DFT results

formula  symmetry  case  theory  result
alpha-aluminum oxide  -  (C_Al–C_Al) defect complex, defect charge -2, local symmetry Ci  r²SCAN  carbon–carbon bond distance in the defect centre 1.306 Å; total spin magnetic moment 0 μB
diamond (carbon)  -  (C_i–C_i) defect complex, charge state -1, C1 symmetry  HSE06 at r2SCAN's lattice  shortest C–C bond length at the defect 1.278 Å; C–C distance, 2nd shortest at the defect 1.356 Å
2H-WS2  P63/mmc  C on S's site next to C on S's site, 2H polytype, at the measured lattice, charge -2, D3h symmetry  GGA-PBEsol  carbon–carbon bond distance in the defect centre 1.708 Å